Computed values

We ran r2SCAN on CsLiO2Cl in Cm and found that its calculated density is 2.920 g cm⁻³, its average nearest-neighbour interatomic distance is 2.033 Å, its lattice constant a is 8.799 Å, its b is 3.781 Å, its angle β between the conventional lattice vectors a and c is 118.5 degrees and its average distance from the Li site to its 7 nearest neighbors is 2.671 Å.
We ran r2SCAN on GaAuO3 in Cmmm and found that its calculated density is 9.089 g cm⁻³, its average nearest-neighbour interatomic distance is 1.960 Å, its lattice constant a is 7.789 Å, its b is 9.894 Å, its c lattice constant is 2.984 Å and its average distance from Ga to its 4 nearest neighbors is 1.920 Å.